Simulation summary

formula & space group & case & functional & remark & result \\
\hline
In$_{7}$GeIrO$_{8}$ & F$\bar{4}$3m & electron carriers & r2SCAN+SOC & The undoped crystal's own electrons and holes change the coefficient by 10 μV/K or more up to 10¹⁸ per cm³ at 900 K, and the second set's often at heavier doping and lower temperature too. Those values hang on the gap, and on giving electrons and holes the same relaxation time. r2SCAN usually makes a gap too narrow. HSE06 gives these bands a gap of 1.29 eV & 300 K Seebeck coefficient when doped to 1e+18 carriers per cubic centimeter -233 μV/K; 300 K Seebeck coefficient when doped to 1e+19 carriers per cubic centimeter -83 μV/K; 300 K Seebeck coefficient when doped to 1e+20 carriers per cubic centimeter -26 μV/K \\
Hg$_{4}$CdS$_{5}$ & P3m1 & electron carriers & r2SCAN+SOC & The undoped crystal's own electrons and holes change the coefficient by 10 μV/K or more up to 10¹⁸ per cm³ at 600 K and up to 10¹⁹ at 900 K, and the second set's often at heavier doping and lower temperature too. Those values hang on the gap, and on giving electrons and holes the same relaxation time. r2SCAN usually makes a gap too narrow. HSE06 gives these bands a gap of 0.64 eV & 300 K Seebeck coefficient when doped to 1e+18 carriers per cubic centimeter -104 μV/K; 300 K Seebeck coefficient when doped to 1e+19 carriers per cubic centimeter -40 μV/K \\